First-principles data

## orthorhombic Cd4TeSe3 in Pmm2
r²SCAN's bands fitted to HSE06's (with spin-orbit coupling) results
bandgap of the input band structure (HSE06 with SOC): 1.16 eV

## tetragonal Ba2Nb5O9 in P4/mmm
DFT (r2SCAN) results
phonon-limited resistivity at 300 K along the most conductive direction (r2SCAN, with any spin-orbit correction): 17.16 μΩ cm

## monoclinic BaIn2O4 in P2_1/c
DFT (r2SCAN) results
theoretical density: 6.91 g cm⁻³
energy relative to competing phases: 20 meV/atom
E_coh per atom: 4.75 eV per atom

## hexagonal TmMn6Ga2Sn4 in P6/mmm
DFT (r2SCAN) results
theoretical density: 7.90 g cm⁻³
energy relative to competing phases: 7 meV/atom
N(EF): 0.60 per eV per atom